{"formula": "Hf₄ZrC₅", "sg": "I4/m, #87", "case": "dilute Na impurity", "xc": "DFT (r2SCAN)", "heat of solution of Na [eV]": 4.89, "heat of solution of Na at saturation [eV]": 4.89, "change of volume by one atom of Na [Å³]": 12.7}
{"formula": "YZr2N3", "sg": "I4/mmm", "case": "dilute Na solute", "xc": "DFT (r2SCAN)", "heat of solution of Na [eV]": -0.52, "heat of solution of Na at saturation [eV]": -0.21, "change of volume by one atom of Na [Å³]": 2.0}